DFT results

Q: What does DFT-PBEsol give for Hg4S2SeTe (space group P3m1)?
A: The formation enthalpy is -0.14 eV atom⁻¹.